First-principles data

Q: What does r²SCAN+rVV10 give for ZrAl<sub>3</sub> (101) [I4/mmm] grown on Hf<sub>5</sub>Ge<sub>3</sub> (10-11) [P6<sub>3</sub>/mcm]?
A: The interfacial work of separation is 3.13 J/m2, the minimum interfacial distance is 2.53 Å and the ΔΦ (film relative to the substrate) is 0.97 eV.

Task: estimate the r²SCAN+rVV10 result for double-layer CuInP<sub>2</sub>Se<sub>6</sub> (remark: this method failed a lab check: work of separation).
Answer: work of adhesion 0.292 J/m2